DFT results

Crystal & Space group & Case & Functional & Result \\
\hline
CsRbHCl & R3m, rhombohedral & (0001) in-plane biaxial strain of +1.6%, no out-of-plane cell relaxation & PET-OMat-S (machine-learned potential) & lowest zone-center optical phonon frequency (negative if imaginary) 43.54 1/cm \\
RbTaSBr$_{4}$ & C2, monoclinic & - & PET-OMat-S+D3(BJ) (machine-learned potential) & formation energy per atom -1.41 eV per atom \\
LaPtSiN & P4/nmm, tetragonal & - & HSE06 & elastic stiffness constant C$_{33}$ 341.5 GPa; elastic stiffness constant C$_{44}$ 86.43 GPa; VRH Poisson's ratio 0.288; aggregate compressional wave velocity V$_{P}$ 5.270 km s⁻¹; v$_{t}$ (polycrystal) 2.875 km s⁻¹; Debye characteristic temperature from elastic data 374.8 K \\
copper germanide Cu$_{5}$Ge & R32, rhombohedral & - & PBEsol & ρ(300 K) 8.6 μΩ cm \\